Crystal & Case & Functional & Remark & d$_{min}$(Ti-Rh) at the Ti solute [Å] & QTAIM charge of the Ti solute [e] & Hirshfeld spin moment of the Ti solute [Bohr magnetons] & Voronoi volume of the Ti solute [Å3] \\
\hline
Ti at the coincidence interface of Rh(111) with bcc Ta(110) & most stable site, one solute atom per 0.75 nm², matched at 6:5 surface cells, rotated by 19.5°, Ta strained by -0.4% and -2.4% & r²SCAN & an idealized interface, with no sites tried inside the Ta & 2.60 & 1.55 & 0.00 & 13.6 \\